Simulation summary

SiGe5 (P63mc) by HSE06 => computed band gap 0.6 eV
AlB5N6 (P3m1), under 2.5 GPa pressure by vdW-DF2 => computed band gap 3.9 eV
RbNaTl2BrCl3 (Pm) by RS-DDH => computed band gap 5.3 eV
Ba4GeS5 (I4) by MS1 (remark: doubtful: the cell isn't fully relaxed) => computed band gap 2.7 eV
Zn4Pd2LaCa3 (C2) by HISS => computed band gap 0.0 eV
Ni2MgAsP (Fmm2) by HSE06 => computed band gap 0.0 eV
AlGa2B2P5 (R3m), fixed Ga2AlB2As5 cell by r²SCAN => computed band gap 0.9 eV
Cr7Ge (Pm-3), under biaxial strain of -1% in the (001) plane by r²SCAN => computed band gap 0.0 eV
Bi3GaZr2 (P-4m2) by HSE06 => computed band gap 0.0 eV
Mo2Hf3TiC3 (P3m1), fixed TiNb3Mo2C3 cell by HSE06 => computed band gap 0.0 eV
AgLaY (Cmcm), on the lattice of MgLaY by HSE06 => computed band gap 0.0 eV
SnCu2Au2Sb (I4mm), under biaxial strain of -1% in the (001) plane by HSE06 => computed band gap 0.0 eV